{"formula": "NbP2", "sg": "C2/m", "xc": "PBEsol", "mean bond length between the Nb site and its 11 nearest neighbours [Å]": 2.734}